1. SnS (space group Imm2), -2.4% biaxial strain in the (010) plane: rev-vdW-DF2 longest S–neighbour distance in the first coordination sphere 2.922 Å, out-of-plane strain ε_⊥ for the (010) orientation 0.517 %
2. ZrPtS₄ (space group P2/c), at 1 GPa: PBE+D3(BJ) longest S–neighbour distance in the first coordination sphere 2.579 Å, change in cell volume -2.658 %
3. ordered CuGa₀.₅Al₀.₅S₂ (space group I-4), +1.5% biaxial strain in the (001) plane: PBE (remark: doubtful) longest S–neighbour distance in the first coordination sphere 2.341 Å
4. W2Mo2STe7 (space group Pm), +2% uniaxial strain along [100]: rev-vdW-DF2 longest S–neighbour distance in the first coordination sphere 2.458 Å, average lateral strain -0.406 %